Computed values

Formula & Space group & Theory & Remark & Result \\
\hline
TiSiC$_{2}$ & P$\bar{4}$m2, No. 115 & r2SCAN & - & hole mass (harmonic mean over directions) 0.741 m_e \\
Cd$_{5}$MgSe$_{3}$Te$_{3}$ & P3m1, No. 156 & r2SCAN+D4 & - & hole mass (harmonic mean over directions) 0.306 m_e \\
Sb$_{3}$GaS$_{3}$Se$_{3}$ & R3, No. 146 & PBEsol & doubtful & hole mass (harmonic mean over directions) 2.140 m_e \\
LiHg$_{2}$AlSe$_{4}$ & I$\bar{4}$, No. 82 & TASK & - & hole mass (harmonic mean over directions) 0.498 m_e \\
Ra2SrWO6 & C2/m & r2SCAN & doubtful & hole mass (harmonic mean over directions) 7.755 m_e \\
La$_{2}$TeSeH$_{2}$ & P$\bar{6}$m2, No. 187 & r2SCAN & - & hole mass (harmonic mean over directions) 2.095 m_e \\
RbMgSb & P4/nmm, No. 129 & WC & - & hole mass (harmonic mean over directions) 0.496 m_e \\
Au2ZrCl6 & P-3m1 & SCAN & doubtful & hole mass (harmonic mean over directions) 0.794 m_e \\
Na4Au2PAs & Amm2 & PBEsol & doubtful: the gap is so narrow that the bands may be inverted & hole mass (harmonic mean over directions) 0.298 m_e \\
LiBiTi$_{2}$O$_{6}$ & P4mm, No. 99 & vdW-DF3-opt1 & - & hole mass (harmonic mean over directions) 0.526 m_e \\
Be2Ge2PBiAs2 & C2 & r2SCAN+D3(BJ) & - & hole mass (harmonic mean over directions) 0.155 m_e; energy of mixing from Be2Ge2PAs3 and Be2Ge2PBi3 in the C2 structure 23.66 meV/atom \\
Au$_{5}$BiF$_{8}$ & C2/m, No. 12 & SOGGA11 & - & hole mass (harmonic mean over directions) 1.011 m_e \\
InB3N4 & P-4m2 & BLYP & doubtful & hole mass (harmonic mean over directions) 0.832 m_e \\
Ba$_{3}$SSe$_{2}$ & Immm, No. 71 & r2SCAN & - & hole mass (harmonic mean over directions) 0.565 m_e; shear modulus (Hill average) 23.84 GPa; Young's modulus (Hill average) 59.86 GPa; Poisson's ratio (Hill average) 0.256; longitudinal speed of sound in a polycrystal 3.932 km/s \\
ordered AlP$_{0.4}$As$_{0.6}$ & I$\bar{4}$m2, No. 119 & LDA & - & hole mass (harmonic mean over directions) 0.296 m_e \\
PoTeSe$_{4}$ & C2, No. 5 & rVV10 & - & hole mass (harmonic mean over directions) 0.147 m_e; shear modulus (Hill average) 16.68 GPa; Young's modulus (Hill average) 42.13 GPa; highest zone-centre vibration of the computed cell 166.2 cm⁻¹; energy of mixing from TeSe2 and PoSe2 in the C2 structure 5.522 meV/atom; Poisson's ratio (Hill average) 0.263 \\
ordered Sn$_{0.5}$Ge$_{0.5}$S$_{0.5}$Se$_{0.5}$ & R3m, No. 160 & SCAN+rVV10 & - & hole mass (harmonic mean over directions) 0.227 m_e \\
LuScS$_{2}$BrCl & Pmm2, No. 25 & TASK & doubtful & hole mass (harmonic mean over directions) 0.739 m_e \\
ordered Zn$_{0.25}$Cd$_{0.75}$O$_{2}$ & R$\bar{3}$, No. 148 & r2SCAN+rVV10 & - & hole mass (harmonic mean over directions) 1.130 m_e; energy of mixing from ZnO2 and CdO2 in the Pa-3 structure 18.06 meV/atom \\
ordered Cd$_{0.25}$Zn$_{0.75}$Se$_{0.25}$Te$_{0.25}$S$_{0.5}$ & Pmm2, No. 25 & PBEsol & doubtful & hole mass (harmonic mean over directions) 0.247 m_e \\
ordered Sc$_{0.4}$In$_{0.2}$Ga$_{0.4}$N & C2/m, No. 12 & HSE06 & doubtful & hole mass (harmonic mean over directions) 0.504 m_e \\
Cs$_{2}$PdSe$_{2}$ & Immm, No. 71 & PBEsol & - & hole mass (harmonic mean over directions) 1.010 m_e; shear modulus (Hill average) 10.93 GPa; Young's modulus (Hill average) 29.12 GPa; Poisson's ratio (Hill average) 0.332; longitudinal speed of sound in a polycrystal 2.770 km/s \\
RbMgSbI6 & P312 & r2SCAN & - & hole mass (harmonic mean over directions) 3.576 m_e \\
CaAg$_{2}$S$_{2}$ & P$\bar{3}$m1, No. 164 & SCAN+rVV10 & - & hole mass (harmonic mean over directions) 0.782 m_e \\
NaLaTi$_{2}$O$_{6}$ & C2/m, No. 12 & LMBJ & - & hole mass (harmonic mean over directions) 2.946 m_e \\
ordered Cs$_{0.5}$K$_{1.5}$AuSb & Pm, No. 6 & r2SCAN & doubtful & hole mass (harmonic mean over directions) 2.283 m_e \\
MgBi$_{2}$HfO$_{6}$ & R3, No. 146 & r2SCAN & doubtful & hole mass (harmonic mean over directions) 1.872 m_e \\
As4Se4I3Br & Cm & LDA & - & hole mass (harmonic mean over directions) 1.008 m_e \\
Sc3Al3N2O6 & C2/m & PBEsol & - & hole mass (harmonic mean over directions) 1.314 m_e; shear modulus (Hill average) 66.77 GPa; Young's modulus (Hill average) 179.1 GPa; Poisson's ratio (Hill average) 0.341; longitudinal speed of sound in a polycrystal 8.582 km/s; transverse speed of sound in a polycrystal 4.213 km/s \\
ordered Sc$_{0.6}$Ga$_{0.2}$Al$_{0.2}$N & R3m, No. 160 & r2SCAN & - & hole mass (harmonic mean over directions) 0.763 m_e \\
KLaSnF6 & P3 & LDA & - & hole mass (harmonic mean over directions) 2.384 m_e \\
Al$_{3}$As$_{2}$N & Cmc2$_{1}$, No. 36 & rMS-RPBEl & - & hole mass (harmonic mean over directions) 0.517 m_e \\